crystal; system; functional; remark; ¹¹⁵In Fermi contact hyperfine coupling [MHz]; ¹¹⁵In HFCC (smallest-magnitude principal component) [MHz]; second-strongest principal hyperfine coupling to the indium-115 nucleus [MHz]; ¹¹⁵In hyperfine interaction along the principal axis of strongest coupling [MHz]
InGaZnO₄ in the amorphous state; "In atom (neighbours O at 2.10, 2.14, 2.19, 2.21 and 2.25 Å; nearest metal In at 3.23 Å; 4.96 Å from the defect) at an O vacancy (charge +1; the missing O was bonded to 1 In, 1 Ga and 2 Zn; nearest metals Ga at 1.9 Å, Zn at 2.2 Å, Zn at 2.3 Å, In at 2.5 Å and Zn at 3.3 Å)"; LAK on r2SCAN geometries; "not checked against measurements; a learned potential made the glass; it may ionize in a larger cell; the isotropic part lacks core polarization; this form is never the stable one in HSE06"; 209; 206; 206; 215